DFT results

crystal & symmetry & system & functional & remark & result \\
\hline
diamond cubic Si & - & Mn$_{Si}$ defect, charge 0, spin 3/2, about C3v symmetry, nucleus: Si with 4 Si at 2.33 to 2.36 Å, 3.96 Å from the atom with the most spin, mean of 3 alike & DD-PBE0 on HSE06 geometries & may be spin-contaminated & spin density integrated over the atom's Voronoi cell 0.014 electrons \\
4H-SiC & - & (V$_{C}$–P$_{Si}$) defect complex, 4H polytype, charge 0, spin 1/2, on the quasi-cubic site of C and the quasi-cubic site of Si, about Cs symmetry, nucleus: C with 1 P at 1.86 Å and 3 Si at 1.89 to 1.91 Å, 4.78 Å from the atom with the most spin & r²SCAN on HSE06 geometries & - & spin density integrated over the atom's Voronoi cell 0.020 electrons \\
alpha-quartz SiO2 & P3221 & B on Si's site next to C on Si's site, charge 0, spin 1/2, about C1 symmetry, nucleus: Si with 4 O at 1.61 to 1.62 Å, 4.08 Å from the atom with the most spin & r²SCAN on HSE06 geometries & - & spin density integrated over the atom's Voronoi cell 0.002 electrons \\
monoclinic HfO$_2$ & P2$_1$/c & Hf$_{i}$ defect, charge +3, spin 1/2, about C1 symmetry, nucleus: Hf with 7 O at 2.06 to 2.19 Å, 3.28 Å from the atom with the most spin & HSE06 & - & spin density integrated over the atom's Voronoi cell 0.005 electrons; integrated d spin density inside the atomic PAW sphere 0.004 electrons \\